{"compound": "AlSb", "space_group": "F-43m", "system": "Sn on Al's site, charge +1, no free-carrier scattering", "method": "PBEsol (partly with r2SCAN force constants) + T-matrix and Boltzmann transport", "remark": "the same calculation in r2SCAN missed its lab check on dopants that give free carriers; the defect's scattering is probably a little low", "critical defect density n_c for a 10% loss of lattice thermal conductivity (LTC) at room temperature [cm^-3]": 1e+19, "critical defect density n_c for a 50% loss of lattice thermal conductivity (LTC) at room temperature [cm^-3]": 1.7e+20}
{"compound": "monoclinic ZrO2", "system": "F_{i}-F_{O} complex, most stable configuration of each charge state", "method": "HSE06", "remark": "the supercell may bias an open shell's anisotropy; not checked against measurements", "slope of defect formation energy vs. (001) biaxial tensile strain, charge state -1, Fermi level at VBM [meV/%]": -45, "∂E_form/∂ε for [100] uniaxial loading with free lateral relaxation, tensile strain positive, charge -1, Fermi energy at the VBM [meV/%]": 5}
{"compound": "TaF3 adsorbed on N-terminated ε-TaN(10-11)", "method": "RPBE//rev-vdW-DF2", "remark": "the same calculation in rev-vdW-DF2 missed its lab check on binding energies", "ΔG_ads (harmonic approximation, 200 °C, 10 Pa) [eV]": -2.32, "ΔG_ads (harmonic approximation, 300 °C, 10 Pa) [eV]": -2.05, "ΔG_ads (harmonic approximation, 400 °C, 10 Pa) [eV]": -1.77}
{"compound": "β-Si3N4(0001) with 6.0 OH/nm² and 6.0 NH/nm²", "system": "reaction O-H* + Ru(cymene)(chd) → O-Ru(chd)(cymene·H)* (Ru(cymene)(chd) = (1,3-cyclohexadiene)(p-cymene)ruthenium), 1.50 nm² supercell, gas pressure 10 Pa", "method": "transition-state theory on rev-vdW-DF2//r2SCAN+rVV10", "remark": "this method missed its lab check on sticking probabilities; a lower path may exist; the product can fall back, so it assumes a further step that takes 1 s; the saddle may be that of another motion; the slab has a lower form; with estimated vibrations", "log10 of the net rate per site in s⁻¹ at 150 °C, ignoring competing reactions": -18.2, "log10 of the net rate per site in s⁻¹ at 250 °C, ignoring competing reactions": -17.9, "log10 of the net rate per site in s⁻¹ at 350 °C, ignoring competing reactions": -17.6, "log10 of the net rate per site in s⁻¹ at 450 °C, ignoring competing reactions": -17.5}
{"compound": "neutral Cr atom interacting with a neutral Se atom in vacuum", "system": "lowest electronic state found, interaction energy divided by the bare nuclear Coulomb repulsion", "method": "scalar-relativistic r2SCAN", "remark": "not checked against measurements", "V(r)/[Z₁Z₂e²/(4πε₀r)] at a separation of 2 Å": -0.000413}
{"compound": "gaseous Ti(C5Me5)H(OMe)2", "method": "PBE0-D3(BJ)", "dipole moment μ [D]": 2.50, "HOMO energy, E_HOMO [eV]": -6.27, "computed HOMO-LUMO separation [eV]": 5.62, "zero-point correction [kJ mol⁻¹]": 822.8, "standard entropy S° at 298 K [J/(mol K)]": 619, "harmonic frequency of the strongest IR band [cm-1]": 1214}
{"compound": "an isolated pair of neutral Sc and Xe atoms", "system": "lowest electronic state found, relative to the separate atoms", "method": "scalar-relativistic MP2", "remark": "not checked against measurements", "interaction energy ΔE_int at 1.5 Å [eV]": 33.24, "interaction energy ΔE_int at 1.6 Å [eV]": 23.98, "interaction energy ΔE_int at 1.8 Å [eV]": 12.23, "interaction energy ΔE_int at 2 Å [eV]": 6.421, "interaction energy ΔE_int at 2.2 Å [eV]": 3.316, "interaction energy ΔE_int at 2.4 Å [eV]": 1.746}
{"compound": "GaN", "space_group": "P63mc", "system": "Mg replacing Ga at an edge-type threading dislocation with an a-type Burgers vector, Burgers vector 1/3⟨11-20⟩, line along [0001], glide plane (1-100), core structure: 5/7 ring, one defect per 10.4 Å of line", "method": "r²SCAN", "remark": "this method missed its lab check in Si; an atom probe ranks the edge and mixed cores the other way", "defect–dislocation binding energy at E_F = E_V + 1.14 eV, positive for attraction [eV]": 0.96, "defect–dislocation binding energy at E_F = E_V + 1.99 eV, positive for attraction [eV]": 0.81}
{"compound": "reaction 3 MoH2Cp2(g) + SiH3CH3(g) → Mo3Si(s) + 31/5 CpH(g) + 12/5 H2(g)", "method": "CCSD(T) with measured sublimation enthalpies and rev-vdW-DF2's formation energy of the solid", "ΔH(298 K) of reaction [eV]": -0.81}
{"compound": "first intermediate in the aqueous cleavage of the Ge-Ge bond of Ge(GeH3)2F-GeH3 (a cluster model of germanium) by HF2⁻", "system": "3 further explicit waters, etchant at 1 mol/L, associative path; at this point: adduct", "method": "ωB97M-V/SMD//B3LYP-D4", "Ge–Ge(leaving group) Wiberg bond index": 0.96, "intrinsic atomic orbital partial charge on the central germanium atom [e]": 0.52, "IAO charge on the leaving Ge [e]": 0.27}
{"compound": "gaseous Ir(thd)(CO)", "system": "name: carbonyl(2,2,6,6-tetramethyl-3,5-heptanedionato)iridium", "method": "ωB97X-D3(BJ)", "min. Ir-O distance (centre to ligand) [Å]": 1.947, "maximum centre-to-ligand Ir–O distance [Å]": 2.009, "Ir–C interatomic distance (central atom to ligand) [Å]": 1.833, "smallest angle subtended at iridium by its carbon and oxygen neighbours [°]": 91, "widest C–Ir–O angle [°]": 176, "O-Ir-O bond angle [°]": 94}
{"compound": "wz-CoO(0001) with 5.7 bridging OH nm⁻², as a model of the native oxide on cobalt", "system": "reaction O-H* + Ru(tmm)(CO)3 → O-Ru(CO)3(tmm·H)* (Ru(tmm)(CO)3 = tricarbonyl(trimethylenemethane)ruthenium) at a full inhibitor layer of acetylacetone (enol) (bound by Hacac + OH* → C5H7O2* + H2O; 2.8 per nm²), less one molecule per cell,, A = 1.40 nm² per cell", "method": "optB88-vdW//r2SCAN+rVV10", "remark": "not checked against measurements; from a constrained structure, not a true saddle; the true top may be higher; this method nearly closes the oxide's gap", "transition-state energy relative to the separated reactants [eV]": 0.87, "activation energy from the adsorbed state [eV]": 1.66, "shift of the transition-state energy by the inhibitor, inhibited less uninhibited surface, each at its best site [eV]": 0.71}
{"compound": "Ca-doped wurtzite ZnO with Ca on 25% of cation sites", "system": "(0001) epitaxial film, -3% biaxial strain, alloy modeled by one Zn36Ca12O48 SQS", "method": "HSE06 on r2SCAN+rVV10 geometries", "remark": "this method missed its lab check", "computed E_g (counting any defect levels) [eV]": 3.15}
{"compound": "low-density a-InGaZnO4 model with ρ = 5.53 g·cm⁻³", "system": "O atom (bonded to 1 Ga and 2 Zn; to 2 Ga and 1 Zn without the defect; 1.65 Å from the defect) at an O vacancy (charge +2; the missing O was bonded to 1 In, 1 Ga and 1 Zn; nearest metals Ga at 1.8 Å, Zn at 1.8 Å, In at 2.2 Å, Zn at 2.8 Å and Zn at 3.3 Å)", "method": "LAK on r2SCAN geometries", "remark": "such values missed their lab check; a learned potential made the glass", "C_Q(¹⁷O) [MHz]": 5.38}
{"compound": "amorphous mixed oxide of indium, gallium and zinc in the atomic proportions 1:1:2", "system": "O atom (bonded to 1 In and 2 Ga; 2.82 Å from the defect) at interstitial H (charge +1; as a hydroxyl; nearest metals Ga at 2.3 Å, Zn at 2.4 Å, Ga at 2.7 Å, Zn at 2.9 Å and Ga at 3.6 Å)", "method": "r²SCAN", "remark": "such values missed their lab check; a learned potential made the glass", "C_Q(¹⁷O) [MHz]": 4.90, "quadrupolar asymmetry": 0.42}
{"compound": "the gas-phase ion-pair formation e⁻ + AlCl2(SH) → AlCl(SH)⁺ + Cl⁻ + e⁻", "method": "B2GP-PLYP-D3(BJ)//ωB97X-D3(BJ)", "remark": "not checked against measurements", "thermochemical threshold at 0 K [eV]": 8.85}